* near-interfacial V_O in model 2 of an amorphous SiO2/InGaZnO4 bilayer, both layers amorphous, 3.4 Å into the a-InGaZnO4 from interface 2: HISS (remark: one site in one model; a metastable level in HSE06; the glass itself may hold the carrier; the same calculation in HSE06 missed its lab check) transition level above valence band of amorphous InGaZnO4 (+1/0) 2.68 eV